Computed values

Compound, Case, Method, Remark, "q_N from Bader analysis before modification, averaged over surface N that will bond to 1 added H [e]", Final-state mean Bader charge of surface nitrogen bonded to 1 added H [e], "dbb(N–Ga), mean over intact back bonds, before modification, surface N bonded to 1 added H [Å]", "Average length of the unbroken N–Ga back bonds after surface modification, for surface N atoms with 1 added H attached [Å]"
"GaN (0001) face bearing H2O on one in four first-layer Ga atoms and OH on all the others, once it has adsorbed 7.6 HF/nm²", 1.05 nm² supercell, r2SCAN+rVV10, "a rebuilt layer, which a real surface needn't reach; the polar slab has an unscreened field; the starting surface has a lower form", -1.66, -1.50, 1.943, 1.955